Relaxed structures from a DFT study of Si on C's site near the interface of SiO2 on the polar faces of 4H-SiC (model 3)

They can include metastable forms and reference structures, such as a clean host or a free molecule. Learned potentials proposed many of the starting structures, and made any amorphous part.

A periodic cell (C181H16O124Si239, charge +1, net moment 1 μB), relaxed in HSE06:
560
Lattice="10.6704 11.089 0 -11.524 11.089 0 -0.2774 0.1456 26.3739" pbc="T T T"
C 4.124 4.5 0.616
C 3.277 7.491 0.607
C 3.688 15.581 0.616
C 2.848 18.569 0.592
C -0.967 3.017 0.738
C -5.59 9.643 0.688
C 5.509 9.652 0.689
C -3.494 11.878 0.683
C 7.607 11.882 0.676
C -6.495 12.617 0.708
C 4.601 12.617 0.711
C -1.396 14.103 0.74
C -4.387 14.858 0.685
C 6.703 14.854 0.688
C 0.039 0.057 0.754
C 1.957 2.186 0.753
C 1.156 5.224 0.755
C -1.801 5.971 0.796
C -4.788 6.709 0.77
C 6.313 6.715 0.771
C 0.334 8.175 0.8
C -2.586 8.982 0.819
C 8.512 8.983 0.826
C -8.685 10.413 0.837
C 2.407 10.415 0.836
C -0.392 11.146 0.754
C 1.528 13.274 0.757
C 0.725 16.311 0.755
C -2.228 17.058 0.806
C -0.094 19.263 0.799
Si -7.81 13.843 1.242
Si 3.284 13.84 1.247
Si -1.324 1.268 1.28
Si 0.727 3.501 1.344
Si -2.251 4.245 1.325
Si 2.867 5.744 1.275
Si -6.088 7.94 1.308
Si 5.014 7.947 1.311
Si -6.91 10.886 1.286
Si 4.184 10.888 1.288
Si -1.755 12.355 1.282
Si -4.788 13.119 1.315
Si 6.309 13.117 1.317
Si 0.298 14.588 1.346
Si -2.675 15.334 1.331
Si -5.674 16.075 1.31
Si 5.416 16.071 1.31
Si 2.436 16.828 1.272
Si -0.105 6.459 1.374
Si -3.07 7.206 1.35
Si 2.027 8.664 1.382
Si -0.869 9.448 1.411
Si -3.923 10.183 1.373
Si 7.176 10.188 1.373
Si -0.532 17.547 1.376
Si -3.494 18.297 1.356
Si 1.603 19.748 1.374
Si -1.294 20.538 1.413
Si -9.898 11.635 1.626
Si 1.195 11.636 1.626
C 0.748 3.501 3.236
C -2.243 4.239 3.219
C 2.885 5.733 3.185
C -3.081 7.218 3.235
C -6.089 7.942 3.203
C 5.01 7.945 3.206
C -3.932 10.163 3.244
C 7.166 10.166 3.245
C -6.929 10.889 3.2
C 4.167 10.89 3.202
C -1.796 12.366 3.205
C 9.303 12.367 3.204
C -4.797 13.113 3.204
C 6.301 13.112 3.204
C -7.802 13.852 3.17
C 3.294 13.851 3.172
C 0.319 14.589 3.237
C -2.67 15.327 3.223
C -5.665 16.072 3.2
C 5.43 16.07 3.199
C 2.457 16.821 3.183
C -3.508 18.308 3.239
C -0.098 6.462 3.257
C 2.039 8.669 3.267
C -0.921 9.428 3.288
C -0.524 17.551 3.258
C 1.614 19.756 3.262
C -1.346 20.518 3.289
C -9.909 11.634 3.416
C 1.186 11.634 3.416
Si 2.459 4.004 3.829
Si -3.522 5.477 3.836
Si 4.584 6.218 3.833
Si -4.376 8.433 3.848
Si 6.724 8.436 3.849
Si -5.224 11.388 3.846
Si 5.873 11.389 3.847
Si -3.086 13.599 3.838
Si 8.013 13.6 3.836
Si -6.088 14.346 3.819
Si 5.009 14.346 3.819
Si 2.031 15.092 3.829
Si -3.947 16.566 3.838
Si 4.155 17.305 3.832
Si 0.311 1.795 3.906
Si -0.533 4.738 3.861
Si 1.61 6.947 3.872
Si -1.372 7.699 3.879
Si -7.355 9.17 3.86
Si 3.742 9.172 3.862
Si 0.766 9.889 3.946
Si -2.219 10.654 3.873
Si 8.88 10.656 3.873
Si -8.179 12.138 3.884
Si 2.916 12.139 3.887
Si -0.117 12.884 3.907
Si -0.96 15.827 3.862
Si 1.184 18.035 3.871
Si -1.798 18.788 3.88
Si 0.342 20.977 3.945
C 2.464 4.003 5.735
C -3.518 5.477 5.733
C 4.588 6.219 5.731
C -4.376 8.429 5.741
C 6.723 8.431 5.741
C -5.223 11.384 5.74
C 5.874 11.386 5.741
C -3.088 13.602 5.737
C 8.012 13.604 5.735
C -6.082 14.346 5.72
C 5.016 14.347 5.717
C 2.036 15.091 5.731
C -3.945 16.566 5.734
C 4.16 17.307 5.728
C 0.322 1.789 5.785
C -0.523 4.742 5.755
C 1.613 6.954 5.766
C -1.377 7.698 5.769
C -7.358 9.175 5.755
C 3.74 9.176 5.757
C 0.76 9.905 5.819
C -2.228 10.649 5.765
C 8.87 10.651 5.765
C -8.194 12.134 5.77
C 2.902 12.136 5.772
C -0.107 12.879 5.787
C -0.952 15.831 5.755
C 1.185 18.042 5.763
C -1.804 18.787 5.77
C 0.335 20.992 5.819
Si -4.801 13.111 6.345
Si 6.297 13.115 6.343
Si -5.655 16.074 6.341
Si 5.44 16.074 6.342
Si 0.76 3.514 6.38
Si -2.231 4.245 6.352
Si 2.889 5.723 6.373
Si -0.095 6.468 6.383
Si -3.089 7.202 6.362
Si -6.083 7.937 6.365
Si 5.017 7.94 6.363
Si 2.04 8.674 6.404
Si -0.953 9.417 6.409
Si -3.941 10.149 6.366
Si 7.158 10.151 6.364
Si -6.925 10.894 6.379
Si 4.172 10.897 6.379
Si -9.911 11.643 6.401
Si 1.185 11.645 6.401
Si -1.811 12.374 6.379
Si 9.288 12.377 6.379
Si -7.782 13.861 6.362
Si 3.316 13.865 6.363
Si 0.332 14.605 6.38
Si -2.659 15.333 6.352
Si 2.462 16.811 6.369
Si -0.521 17.556 6.383
Si -3.515 18.291 6.362
Si 1.615 19.759 6.405
Si -1.38 20.506 6.408
C -2.22 4.251 8.236
C -3.081 7.205 8.247
C -4.803 13.105 8.23
C 6.296 13.112 8.226
C -7.79 13.854 8.245
C 3.309 13.864 8.244
C -2.65 15.338 8.235
C -5.656 16.074 8.229
C 5.439 16.075 8.229
C -3.51 18.292 8.248
C 0.765 3.51 8.271
C 2.886 5.727 8.273
C -0.089 6.481 8.275
C -6.087 7.934 8.252
C 5.016 7.938 8.253
C 2.034 8.683 8.294
C -0.95 9.422 8.302
C -3.939 10.14 8.254
C 7.16 10.143 8.252
C -6.934 10.89 8.263
C 4.163 10.895 8.263
C -9.917 11.644 8.298
C 1.18 11.647 8.297
C -1.806 12.37 8.255
C 9.294 12.373 8.256
C 0.337 14.605 8.268
C 2.458 16.814 8.259
C -0.517 17.566 8.274
C 1.609 19.764 8.295
C -1.379 20.51 8.299
Si -3.935 3.757 8.826
Si 7.583 11.876 8.846
Si -4.363 14.838 8.823
Si 2.043 2.28 8.919
Si -0.946 3.006 8.872
Si 4.163 4.476 8.865
Si 1.171 5.236 8.897
Si -1.796 5.982 8.874
Si -4.789 6.713 8.854
Si 6.31 6.713 8.856
Si 3.312 7.457 8.901
Si 0.332 8.2 8.942
Si -2.652 8.917 8.913
Si -5.651 9.655 8.877
Si 5.448 9.664 8.873
Si -8.639 10.4 8.912
Si 2.459 10.408 8.915
Si -0.533 11.149 8.925
Si 10.564 11.147 8.923
Si -3.513 11.87 8.854
Si -6.52 12.621 8.868
Si 4.578 12.63 8.862
Si 1.617 13.377 8.909
Si -1.373 14.092 8.864
Si 3.729 15.58 8.877
Si 0.756 16.331 8.903
Si -2.223 17.07 8.873
Si 2.882 18.527 8.911
Si -0.097 19.285 8.937
Si -3.08 20.005 8.911
C -3.925 3.762 10.69
C -4.781 6.716 10.729
C -3.519 11.857 10.727
C 7.576 11.866 10.712
C 4.568 12.63 10.745
C -1.371 14.082 10.743
C -4.357 14.837 10.688
C -5.208 17.803 10.742
C -0.116 0.064 10.834
C -0.939 2.997 10.756
C 1.158 5.237 10.801
C -1.777 5.99 10.761
C 3.306 7.467 10.812
C -2.641 8.907 10.827
C -5.654 9.646 10.762
C 5.446 9.66 10.761
C -8.644 10.402 10.808
C 2.455 10.416 10.815
C -0.539 11.16 10.836
C -6.531 12.616 10.757
C -9.477 13.37 10.838
C 1.622 13.389 10.816
C -7.364 15.554 10.758
C 3.721 15.581 10.769
C 0.75 16.336 10.801
C -2.207 17.075 10.761
C 2.872 18.52 10.817
C -3.072 19.993 10.827
C 0.339 8.219 10.87
C -0.093 19.3 10.856
Si -2.206 4.254 11.309
Si -5.22 4.989 11.288
Si 2.889 5.714 11.333
Si -4.802 13.104 11.27
Si 6.298 13.12 11.259
Si -2.638 15.334 11.29
Si -5.642 16.067 11.275
Si 0.749 3.505 11.431
Si -3.082 7.162 11.417
Si -6.076 7.914 11.374
Si 5.034 7.933 11.37
Si -3.944 10.138 11.376
Si 7.16 10.152 11.361
Si -6.927 10.88 11.386
Si 4.173 10.903 11.383
Si -9.922 11.637 11.439
Si 1.178 11.668 11.428
Si -1.856 12.385 11.415
Si 9.236 12.384 11.403
Si 0.314 14.614 11.397
Si -3.501 18.248 11.429
Si -0.091 6.493 11.462
Si -9.047 8.69 11.477
Si 2.041 8.716 11.504
Si -0.953 9.448 11.509
Si -7.767 13.847 11.481
Si 3.336 13.876 11.457
Si 2.447 16.793 11.46
Si -0.512 17.57 11.452
Si -1.378 20.525 11.501
C -2.17 4.27 13.137
C -5.237 4.992 13.101
C -4.801 13.075 13.08
C 6.291 13.107 13.066
C -2.598 15.334 13.111
C -5.633 16.038 13.096
C -6.074 7.869 13.247
C 7.154 10.149 13.232
C 0.694 3.473 13.333
C -3.1 7.113 13.334
C 5.07 7.952 13.258
C -3.96 10.111 13.251
C -6.901 10.845 13.273
C 4.198 10.907 13.27
C -9.929 11.653 13.33
C 1.174 11.739 13.307
C -1.909 12.399 13.344
C 9.159 12.391 13.312
C 0.285 14.632 13.277
C -0.118 6.521 13.385
C -9.016 8.709 13.404
C 3.374 13.887 13.44
C 2.44 16.769 13.416
C -0.489 17.585 13.373
C -3.506 18.197 13.371
C 2.053 8.832 13.466
C -0.954 9.484 13.473
C -7.708 13.775 13.485
C -1.381 20.548 13.461
Si 2.809 5.678 13.651
Si 0.195 1.743 13.844
Si -2.817 2.668 13.838
Si -4.375 8.356 13.825
Si 6.796 8.43 13.842
Si -5.202 11.412 13.766
Si 5.906 11.455 13.752
Si -0.192 12.925 13.832
Si -3.23 13.733 13.834
Si 4.207 17.222 13.849
Si -0.568 4.766 13.919
Si -3.564 5.272 13.862
Si -8.162 12.026 13.938
Si 2.935 12.139 13.913
Si -5.858 14.356 13.9
Si 5.224 14.403 13.868
Si -1.002 15.862 13.878
Si -3.934 16.327 13.887
Si 4.999 6.254 13.957
Si -1.454 7.714 14.005
Si -7.243 9.133 13.95
Si 3.857 9.21 13.985
Si -10.299 9.954 14.049
Si -2.333 10.677 13.991
Si 8.783 10.681 13.982
Si 1.966 15.02 14.024
Si 1.229 18.083 14.023
Si -1.804 18.776 14.008
Si 0.771 10.097 14.068
Si 2.35 3.598 14.246
Si 1.405 7.282 14.24
C -3.936 3.738 15.083
C -4.334 14.801 15.091
O -0.042 1.739 15.45
O -4.396 8.247 15.448
O -5.086 11.65 15.379
O 6.035 11.684 15.364
O -0.336 12.998 15.443
O 5.351 6.03 15.523
H -1.494 7.671 15.482
O 6.747 8.396 15.463
O 2.997 11.934 15.534
O -1.344 15.938 15.502
O 4.422 17.007 15.459
H -1.824 18.752 15.489
O -0.787 4.833 15.553
O -6.874 9.117 15.579
O 4.24 9.148 15.61
O -2.655 10.692 15.622
O 8.464 10.726 15.613
O -8.169 11.856 15.566
O -10.098 10.124 15.698
O 0.952 10.349 15.707
O 1.621 14.759 15.653
O 1.363 18.286 15.656
O 1.995 3.296 15.829
O 1.248 7.511 15.86
H -3.933 3.73 16.167
H -4.313 14.792 16.175
Si -4.003 11.099 16.449
Si 7.132 11.178 16.436
Si -5.551 8.725 16.476
Si 5.591 8.841 16.507
Si 0.586 13.782 16.506
Si 0.845 2.409 16.608
Si -9.168 11.123 16.609
Si 1.95 11.304 16.595
O 3.222 6.174 16.936
Si 4.808 6.185 17.042
Si -0.495 4.81 17.144
Si -1.03 16 17.089
Si 4.275 17.115 17.056
Si 1.788 6.812 17.226
Si 1.436 17.853 17.215
O -4.81 9.936 17.257
O 6.313 10.053 17.288
O 1.294 12.6 17.331
O -10.021 12.272 17.394
O 7.5 12.366 17.441
O -0.141 3.278 17.543
O -5.882 7.509 17.483
O 5.305 7.638 17.549
O -3.63 12.269 17.474
O -0.429 14.554 17.496
O 0.139 16.996 17.462
O 2.74 16.958 17.473
O 0.837 5.587 17.556
O -8.35 10.469 17.821
O 2.666 10.529 17.804
O 5.067 15.927 17.787
O -6.205 16.04 17.904
O -1.648 5.538 18.011
O -2.211 16.598 18.024
O 1.399 18.931 18.418
O 1.86 7.715 18.553
Si -3.967 12.778 18.949
O -4.575 14.275 18.898
Si 7.191 12.779 18.955
O 6.623 14.288 19.03
Si -5.856 15.199 19.236
Si 5.292 15.189 19.206
Si -8.518 10.516 19.436
Si 2.58 10.518 19.423
O -1.009 18.726 19.442
Si -1.458 6.265 19.467
O -0.577 7.639 19.455
Si -1.907 17.361 19.454
O 4.044 14.25 19.628
O -5.024 11.797 19.697
O 6.117 11.783 19.661
O -7.095 14.264 19.673
Si 0.492 19.293 19.726
Si 0.914 8.19 19.796
O -9.941 9.815 19.839
O 1.172 9.797 19.848
O 8.584 12.68 19.771
O -2.584 12.772 19.79
O 3.84 9.602 19.89
O -2.932 6.659 19.96
O -7.267 9.622 19.95
O -3.358 17.776 20.009
O -8.479 12.023 20.051
O 2.641 12.012 20.057
O -5.135 5.233 20.327
O -0.701 5.169 20.399
O -5.503 16.262 20.392
O -1.13 16.254 20.36
O 5.849 7.823 20.533
O -5.204 7.883 20.491
Si -4.325 6.559 20.764
Si -7.711 13.251 20.787
Si 3.423 13.255 20.758
Si -4.744 17.624 20.814
Si -6.306 8.931 21.048
Si 4.768 8.922 21.032
O 0.96 18.702 21.168
O 1.314 7.626 21.261
Si -5.264 11.694 21.309
Si 5.863 11.68 21.27
Si 8.644 12.735 21.379
Si -2.506 12.811 21.399
O 5.594 10.148 21.71
O -6.538 12.602 21.691
O 4.608 12.612 21.654
O -1.632 3.127 21.829
O -5.497 10.157 21.751
O -8.629 14.127 21.779
O 2.504 14.122 21.756
Si -1.166 15.588 21.83
Si -0.744 4.464 21.852
O -2.126 14.296 21.86
O -7.255 8.105 22.049
O 3.784 8.155 22.048
O 9.694 11.683 21.993
O -1.436 11.768 22.001
O 7.185 12.306 21.96
O -3.953 12.355 21.987
O 2.799 5.706 22.118
O 2.377 16.771 22.093
O -3.973 6.399 22.336
Si 2.465 7.279 22.345
Si 2.065 18.349 22.299
O 0.275 15.218 22.421
O -4.388 17.467 22.386
O 0.699 4.161 22.475
Si 2.299 4.258 22.649
Si 1.874 15.328 22.622
O -1.492 5.482 22.829
O -1.847 16.673 22.794
O 8.791 9.585 23.282
O -2.346 9.66 23.277
Si -2.867 6.005 23.434
Si -3.248 17.068 23.448
Si 9.513 11.025 23.45
Si -1.605 11.089 23.451
O 2.025 7.6 23.902
O 1.616 18.669 23.859
O -11.215 11.043 24.123
O -0.133 11.071 24.116
O 2.724 4.194 24.224
O 2.268 15.269 24.207
O -2.404 7.293 24.272
Si -3.018 8.748 24.43
O -2.887 18.337 24.357
Si -3.454 19.817 24.448
O -3.429 4.988 24.524
O -4.621 8.611 24.547
O 6.463 8.659 24.531
O -2.508 11.94 24.475
O 8.589 11.874 24.456
O -3.714 15.946 24.483
O 4.819 15.141 24.639
O -6.227 15.26 24.618
O -7.115 9.083 24.696
O 3.969 9.119 24.707
O -5.131 11.084 24.682
O 5.936 11.139 24.691
O -4.435 13.499 24.687
O 6.789 13.549 24.671
O 4.084 6.418 24.781
O 3.661 17.464 24.772
Si 3.928 4.836 25.124
Si -7.911 7.708 25.056
Si 3.18 7.741 25.081
Si 3.478 15.883 25.119
Si -5.699 9.658 25.209
Si 5.388 9.697 25.208
Si -3.943 12.076 25.206
Si 7.171 12.09 25.196
Si -4.759 14.964 25.205
Si 6.314 14.966 25.212
Si -10.698 11.489 25.575
Si 0.392 11.495 25.573
O 1.367 1.97 25.729
O 0.939 13.061 25.732
O -2.538 9.42 25.811
O 8.555 9.415 25.817
O -9.35 10.558 25.804
O 1.736 10.557 25.803
H -1.209 3.185 26.014
H 0.826 5.363 26.031
H -6.764 12.746 25.984
H 4.328 12.746 25.987
H -1.64 14.274 26.017
H 0.393 16.45 26.031
H -2.046 6.136 26.081
H -5.046 6.854 26.05
H 6.053 6.865 26.051
H 0.058 8.332 26.078
H -2.475 17.222 26.092
H -0.374 19.419 26.076
